Calculated properties

Nb2AsP (Imm2) | PBEsol | electronic density of states near the Fermi level (within about 0.4 eV) 0.275 states/eV per atom | Hill shear modulus 107.8 GPa | aggregate Young's modulus Y (VRH) 272.0 GPa | Poisson's ratio from the Hill-averaged bulk and shear moduli 0.261
dhcp Cu, (0001) surface plane, 10.5 Å slab | PBE+D3 (remark: doubtful: it includes the strain energy of another functional's geometry) | surface energy γ 2.2 J m⁻²; vs measured: Cu (Fm-3m): mean surface energy = 1.72 J/m² (solid at melting point)
Hf₃TaSSe₇ (Cm), sheet, 2-layer slab | PBE+D3(BJ) | cleavage energy Ecl 0.5 J m⁻²
PbSnO₂ (P4/nmm), sheet, 1 layer thick | r²SCAN+D3(BJ) (remark: doubtful) | electron affinity 1.5 eV
HfVO₄ (P2₁), (001) surface plane, 9.9 Å slab | r2SCAN | VBM depth below vacuum 2.9 eV
TaMo₃S₈ (Pmm2), neutral sulfur vacancy (site 1 of 4), vs. pure elements, 24 atoms/cell | LDA (remark: doubtful: it includes the strain energy of another functional's geometry) | defect formation energy 4.0 eV
CoNiGeSi (P2₁) | PET-OMat-S (machine-learned potential) | E_f -0.3 eV/atom
LaSi₂TaO₈ (I4̄m2), neutral silicon vacancy (site 2 of 2), 48 atoms per supercell | r2SCAN | average outward relaxation of the first-neighbor shell around the defect -0.170 Å | maximum host-atom displacement 0.466 Å
InGaAlP₃ (Imm2) | PBEsol | compression modulus 79 GPa
CoNiSi₄ (R3̄m), (112̄0) surface plane, 7.6 Å slab | PBE | mean nearest-neighbour distance 2.321 Å | film thickness t from the outermost nuclear positions 5.845 Å | min. internuclear distance 2.294 Å
NbSiC₂ (R3m) | r2SCAN (remark: without LO-TO splitting) | highest phonon wavenumber at q = 0 (without LO–TO splitting) 710 1/cm
PdNiGe (Amm2) | MACE-MPA-0 (machine-learned potential) | Hill shear modulus 42.36 GPa | aggregate Young's modulus Y (VRH) 116.3 GPa | Poisson's ratio from the Hill-averaged bulk and shear moduli 0.372 | polycrystalline longitudinal sound velocity 4.696 km s⁻¹ | polycrystalline transverse sound velocity 2.119 km s⁻¹ | Debye temperature (elastic) 295.5 K
Ta₂NbC₃ (C2/m), (100) surface plane, 6.7 Å slab | PBEsol | mean nearest-neighbour distance 2.144 Å | film thickness t from the outermost nuclear positions 4.585 Å | min. internuclear distance 2.073 Å
hexagonal Na₃Bi (P6₃/mmc), (0001) surface plane, 19.2 Å slab | PBEsol (remark: doubtful) | electron work function 2.8 eV
SnGe3Si4C8 (R3m) | PET-MAD-S 1.6 (machine-learned potential) | elastic stiffness constant C44 136.8 GPa | maximum phonon frequency at Γ (simulation cell) 835.3 1/cm | formation energy referenced to the R3m phases of SnSiC₂ and GeSiC₂ 19.30 meV per atom
zinc-blende InP, (110) surface plane, 10.4 Å slab | PBEsol | surface energy γ 0.7 J m⁻²; vs measured: surface energy = 0.86 J/m² (single crystal, (110) face, indentation bend fracture)